PBEsol ΔSCF on r2SCAN+rVV10 geometries predicts that an N atom (in C6H14NSi; bonded to 2 C and Si) of reacted SiH3(NiPr2) (split into C6H14NSi (on Pd) and 3 × H (on Pd)) on pristine Pd(111) (surface coverage 0.95 nm⁻²) (remark: not checked against measurements; other products may be lower) has a ΔBE(N 1s) vs. N bonded to 2 C and Si in SiH₃(NiPr₂)(g) (adsorbate-free surface work function added) of -0.33 eV.

RPBE ΔSCF on r2SCAN+rVV10 geometries predicts that an N atom (in a molecule with no bond to the surface; bonded to 2 C and Si; one of 2 alike) of intact adsorbed SiMe2(NMe2)2 on Ru(0001), with a full layer of H in fcc hollows (coverage 0.99 per nm²) (remark: not checked against measurements; at best metastable, as a reacted form is lower; the hole is probably overscreened in this small cell) has an EB(N 1s) + Φ(adsorbate-free surface) − EB(N 1s, N bonded to 2 C and Si in SiMe2(NMe2)2 gas) of -0.58 eV.

r2SCAN ΔSCF gives B on Si's site next to Hf on Si's site in beta-Si3N4 (P63/m) (charge -1, atom: N with 1 B at 1.52 Å, 1 Si at 1.67 Å and 1 Hf at 1.97 Å, 1.5 Å from the defect) (remark: such values missed their lab check) a N 1s core-level shift relative to the same site in the perfect crystal of -1.74 eV, a ΔEB(N 1s) relative to the perfect-crystal N site average of -2.04 eV, an initial-state term of ΔEB(N 1s) (defective minus perfect crystal, same site) of -1.50 eV and a core-hole screening component of the nitrogen 1s XPS chemical shift vs. the same crystallographic site in the defect-free crystal of -0.24 eV.

r2SCAN ΔSCF on r2SCAN+rVV10 geometries gives an N atom (in C9H17N2Zr; bonded to 2 C and Zr; accepting an H bond from O; one of 2 alike) of the adsorbed product of the step O-H* + ZrCp(NMe2)3 → O-Zr(C5H5)(NMe2)2* + HNMe2 on Ge(100)-(2×1), with one OH and one H on each dimer, and every OH on the same side of the row (coverage 0.78 per nm²) (remark: not checked against measurements; the product may have lower forms) a ΔEB(N 1s) referenced to the mean of 3 N atoms bonded to 2 C and Zr in gas-phase CpZr(NMe2)3 of -0.46 eV, an initial-state part of the N 1s shift (relative to N bonded to 2 C and Zr in gaseous ZrCp(NMe2)3, a mean over 3 such atoms) of 0.65 eV and a final-state (screening) part of the N 1s shift (relative to N bonded to 2 C and Zr in gaseous ZrCp(NMe2)3, a mean over 3 such atoms) of -1.11 eV.

HSE06 ΔSCF gives an N atom (bonded to 4 Ga at 1.88 to 1.98 Å; 3.2 Å from the defect's centre; 1.6 Å into the GaN from the interface at the Ga face (0001) of GaN) at an N vacancy with added F (charge +2; 1.6 Å into the GaN from the interface at the Ga face (0001) of GaN) in a stack of pseudomorphic Al0.25Ga0.75N on GaN(0001) (remark: atoms' shifts narrowly missed their lab check; one small model of the interface; the alloy is an ordered stand-in) a defect-induced shift in the N 1s binding energy of the same atom of 0.92 eV.

PBEsol ΔSCF on r2SCAN+rVV10 geometries predicts that an N atom (in C6H18N3Zr; bonded to 2 C and Zr; one of 2 alike) of the adsorbed product of the step O-H* + Zr(NMe2)4 → O-Zr(NMe2)3* + HNMe2 on chlorinated α-Al₂O₃(0001) (5.1 terminal Cl/nm², 5.1 bridging OH/nm²) (surface coverage 0.73 nm⁻²) (remark: not checked against measurements; the product may have lower forms) has a N 1s core-level shift relative to N bonded to 2 C and Zr in gas-phase Zr(NMe2)4 of 1.99 eV.